Ti4SnC2P (11-20) surface [P-6m2, hexagonal], 6.3-Å-thick slab by DFT (PBEsol) -> E_surf 2.46 J/m²
BeCdZnTe3 (11-20) surface [P3m1, trigonal], 8.5-Å-thick slab by r2SCAN meta-GGA -> E_surf 0.23 J/m²
Rh4PdAl5 (1 1 0) surface [P4/mmm, tetragonal], 6.3-Å-thick slab by r2SCAN meta-GGA -> E_surf 1.95 J/m²
ThCr2Si2-type TbFe2Ge2 (1 0 0) surface, 5.9-Å-thick slab by PET-OMat-S (machine-learned potential) -> E_surf 1.64 J/m²
TaPt5 (1 1 0) surface [C2/m, monoclinic], 14.1-Å-thick slab by r2SCAN+SOC (remark: doubtful: it includes the strain energy of another functional's geometry) -> E_surf 2.33 J/m²
L11 AuCu (11-20) surface, 12.7-Å-thick slab by MS1 (remark: doubtful: it includes the strain energy of another functional's geometry) -> E_surf 1.25 J/m²
Ga2Al2AsSb3 (0 1 0) surface [Cm, monoclinic], 8.5-Å-thick slab by HSE06 hybrid DFT -> E_surf 0.58 J/m²
Y6BSe3S2 [C2/m], (010) surface, 17.6 Å film by HISS (remark: doubtful: it includes the strain energy of another functional's geometry) -> E_surf 0.96 J/m²
HfTaSi (1 0 0) surface [P4/nmm, tetragonal], 11.3-Å-thick slab by r2SCAN meta-GGA -> E_surf 2.61 J/m²
Sr2PdGa3 [P-6m2], (11-20) surface, 4.3 Å film by HSE06 hybrid DFT (remark: doubtful: it includes the strain energy of another functional's geometry) -> E_surf 0.80 J/m²
MgCd2HgTe4 (11-20) surface [R3m, rhombohedral], 6.9-Å-thick slab by HISS (remark: doubtful: it includes the strain energy of another functional's geometry) -> E_surf 0.29 J/m²
RbCrCl3 [C2/c], (100) surface, 12.0 Å film by r2SCAN meta-GGA (remark: not the ground state) -> E_surf 0.13 J/m²
Ag4Cu (1 0 0) surface [I4/m, tetragonal], 9.5-Å-thick slab by MEAM (force field) -> E_surf 1.02 J/m²
Pt4Pd5Ge4 (1 0 1) surface [I4/m, tetragonal], 11.1-Å-thick slab by r2SCAN meta-GGA -> E_surf 1.27 J/m²
YCu2Zn [Pnma], (100) surface, 6.8 Å film by DFT (PBEsol) -> E_surf 1.54 J/m²
Ca2Pd2Ag (1 0 0) surface [Immm, orthorhombic], 6.7-Å-thick slab by r2SCAN+SOC (remark: doubtful: it includes the strain energy of another functional's geometry) -> E_surf 1.04 J/m²
V5Al4 (1 1 0) surface [I4/mmm, tetragonal], 12.2-Å-thick slab by DFT (PBEsol) -> E_surf 1.87 J/m²
Y3AsS2 [P-3m1], (10-10) surface, 6.8 Å film by r2SCAN meta-GGA -> E_surf 1.24 J/m²
Mg2HfO4 (1 0 0) surface [C2/m, monoclinic], 10.6-Å-thick slab by HISS+SOC (remark: doubtful: it includes the strain energy of another functional's geometry) -> E_surf 0.78 J/m²
GaAlBAs3 (1 0 0) surface [Imm2, orthorhombic], 7.5-Å-thick slab by HISS (remark: doubtful: it includes the strain energy of another functional's geometry) -> E_surf 0.80 J/m²
Nb8Ir [I4/mmm], (100) surface, 4.8 Å film by MS1 (remark: doubtful: it includes the strain energy of another functional's geometry) -> E_surf 2.78 J/m²
MgCu2 (10-10) surface [P6_3/mmc, hexagonal], 12.8-Å-thick slab by r2SCAN meta-GGA -> E_surf 1.30 J/m²
SrLa5Au6 (0 1 0) surface [Cmmm, orthorhombic], 7.9-Å-thick slab by HISS (remark: doubtful: it includes the strain energy of another functional's geometry) -> E_surf 0.82 J/m²
yttrium scandate (10-11) surface [R-3, rhombohedral], 4.5-Å-thick slab by HSE06 hybrid DFT -> E_surf 1.45 J/m²